[r²SCAN] GaAlS3 [R-3] (remark: doubtful: it includes the strain energy of another functional's geometry): heat of formation = -0.92 eV atom⁻¹
[HSE06@PBE] InGaAl2O6 [Cm]: computed band-gap energy = 4.59 eV
[PBE] Sn7Si5 [P3m1], -1% biaxial strain in the (0001) plane: unit-cell parameter a = 4.305 angstrom, c = 21.64 angstrom, density = 4.643 g/cc, average distance from each atom to its closest neighbor = 2.602 angstrom, shortest Si nearest-neighbour distance = 2.369 angstrom, d_max from Si to its first coordination shell = 2.636 angstrom
[r²SCAN] monoclinic AgCuAl₂ [P2/m], (001)-plane biaxial strain: +2.4%, cell clamped out of plane: Fermi-level density of states = 0.288 states/eV per atom, average v_F = 9.278 10⁵ m/s, strain energy = 12.52 meV/atom, direction-averaged in-plane stress σ_ip (positive for tension) = 5.220 GPa
[PET-MAD-S 1.6 (machine-learned potential)] tetragonal K₂TaNbO₆ [P4/mmm], +0.5% (110) biaxial strain: strain energy = 0.681 meV/atom, direction-averaged in-plane stress σ_ip (positive for tension) = 1.699 GPa
[PBEsol] tetragonal SrAuMnAs₂ [I4̄m2], +3.6% [001]/[100] shear strain: D(E) averaged from about 0.2 eV below to about 0.2 eV above E_F = 0.273 states/eV per atom, spin polarisation in the vicinity of the Fermi level = 47.94 %, maximum site-projected spin moment = 3.673 Bohr magnetons, strain energy = 1.075 meV/atom, shear stress τ = 0.496 GPa
[GFN1-xTB (tight binding)] orthorhombic In₂Ga₃P₄As [Imm2], -1.6% (010) biaxial strain: strain energy = 4.995 meV/atom, direction-averaged in-plane stress σ_ip (positive for tension) = -2.127 GPa
[rev-vdW-DF2] PtSe, ultrathin sheet, in the PtTe lattice (remark: without LO-TO splitting): maximum zone-center phonon frequency (no LO-TO splitting) = 190 1/cm
[PBE] monoclinic Co₂PAs₂Cl [P2₁], +3.6% [001]/[010] shear strain (remark: doubtful: the average over energy may be far from the value at the Fermi level itself, and can even change the other way): D(E) averaged from about 0.4 eV below to about 0.4 eV above E_F = 0.343 states/eV per atom
[PET-OMAD-S (machine-learned potential)] tetragonal Tl₂Ge₂Cl₃Br₃ [P4̄m2]: average volume per atom = 29.1 A^3/atom
[PBE] VSn2PtS8, sheet, +0.8% biaxial strain in its plane: work function Φ = 5.95 eV
[MACE-MPA-0 (machine-learned potential)] tetragonal RhAl₄ [I4/m]: elastic modulus C44 = 24.21 GPa